Simulation summary

hexagonal NaLuO<sub>2</sub> (P6<sub>3</sub>/mmc), at a pressure of 4 GPa by N12 (remark: without LO-TO splitting) -> highest zone-center phonon 528 cm-1
monoclinic AlInSi<sub>2</sub>O<sub>7</sub> (C2) by HSE (remark: doubtful: it includes the strain energy of another functional's geometry) -> energy of mixing from In2Si2O7 and Al2Si2O7 in the C2/m structure -1.619 meV/atom
HfZr2Se3Te3 (Cm) by r²SCAN -> computed band gap 0.00 eV
BeZnCd4S6 (Cm) by SG4 -> electron effective mass 0.17 m_e
trigonal Ba<sub>2</sub>MgS<sub>3</sub> (P-3m1) by PET-OMat-S (machine-learned potential) -> bulk modulus 48 GPa
hexagonal NaBC (P6<sub>3</sub>/mmc) by PET-MAD-S 1.6 (machine-learned potential) -> volume 9.4 Å³/atom
tetragonal Ba<sub>3</sub>W<sub>2</sub>N<sub>6</sub> (I4/mmm) by GGA-PBEsol -> density 8.024 g/cm³, mean distance to the nearest neighbour 2.167 Å, lattice constant a 3.998 Å, lattice constant c 22.36 Å, mean distance from the Ba site to its first shell of neighbours 2.816 Å
orthorhombic Zr<sub>5</sub>Cd (Cmmm) by r²SCAN -> lowest optical phonon at the zone centre (negative if imaginary) 100.6 cm⁻¹